Compound	Space group	System	Functional	Remark	Result
triclinic Ca3Pt4Zn7	#2	-	mBEEF	-	density of states within about 0.4 eV of the Fermi energy 0.365 states/eV per atom
tetragonal CoNiSb2Zr2	#122	(110) facet, 4.3 Å thick film	HSE06	-	work function 3.81 eV
tetragonal BaCa2LaNi	#123	neutral v(Ni) defect, supercell size: 30 atoms, reference: pure elements	r2SCAN-L	doubtful: it includes the strain energy of another functional's geometry	defect formation energy 0.59 eV
orthorhombic BaF4Ni	#36	(010) facet, 7.2 Å thick film	PBEsol	-	CBM depth below vacuum 5.15 eV
monoclinic Cu2SbTe3	#9	Co(Cu) defect (site 1 of 2), 1 in every 12 substituted	SOGGA11	doubtful: it includes the strain energy of another functional's geometry	substitution energy E_sub -0.37 eV
YMnFeGe2	I-4m2	(100) surface, 7.8 Å film	HSE06	-	work function 4.00 eV
tetragonal Al2CuHf	#123	neutral v(Cu) defect, supercell size: 32 atoms, reference: pure elements	r2SCAN+SOC	doubtful: it includes the strain energy of another functional's geometry	defect formation energy 1.81 eV
GdO4V	-	thin (100)-oriented layer, approx. thickness 7 Å, S instead of the outermost O	HISS	-	ionization potential (IP) 7.26 eV